DFT results

Formula; Space group; Method; Result
MgPb₂Se₃; #44; rev-vdW-DF2; "crystallographic density D_x 7.00 g/cc; signed distance to the hull of all other phases (positive above) 43 meV atom⁻¹"
Br₂CLu₂; #166; HSE06+D3; formation energy -1.51 eV/atom